{"formula": "CsK2OI", "sg": "P4/mmm", "xc": "r²SCAN+rVV10", "crystal density [g/cc]": 3.58, "decomposition energy (negative if stable) [meV per atom]": 55, "cohesive energy [eV per atom]": 2.79}
{"formula": "ordered WSe1.5S0.5", "sg": "P-6m2", "xc": "r²SCAN+D4", "crystal density [g/cc]": 8.38, "decomposition energy (negative if stable) [meV per atom]": 20}
{"formula": "α-sodium antimony disulfide", "xc": "r²SCAN+rVV10", "crystal density [g/cc]": 3.67, "decomposition energy (negative if stable) [meV per atom]": -59, "cohesive energy [eV per atom]": 3.33, "lab value": "NaSbS2 (β, NaCl type, high-temperature modification, Fm-3m): density 3.6 g/cm³ (X-ray density)"}
{"formula": "tantalum dihydride (TaH2)", "sg": "P6_3mc", "xc": "DFT (r2SCAN)", "crystal density [g/cc]": 13.19, "cohesive energy [eV per atom]": 4.33, "electronic DOS g(EF) [per eV per atom]": 0.21}